gaseous Si(SiMe3)Cl3, name: trichloro(trimethylsilyl)silane / binary-encounter-Bethe (BEB) theory on G0W0 levels//ωB97X-D3(BJ) (remark: not checked against measurements) / electron energy at the peak of the ionization cross section: 68 eV
gaseous AlBr3(py), name: tribromo(pyridine)aluminium / binary-encounter-Bethe (BEB) theory on G0W0 levels//ωB97X-D3(BJ) (remark: not checked against measurements) / electron energy at the peak of the ionization cross section: 65 eV
gaseous GaI, name: gallium monoiodide / binary-encounter-Bethe (BEB) theory on G0W0 levels//ωB97X-D3(BJ) (remark: not checked against measurements) / electron energy at the peak of the ionization cross section: 53 eV
gaseous InMeCl2, name: dichloro(methyl)indium / binary-encounter-Bethe (BEB) theory on G0W0 levels//ωB97X-D3(BJ) (remark: not checked against measurements) / electron energy at the peak of the ionization cross section: 72 eV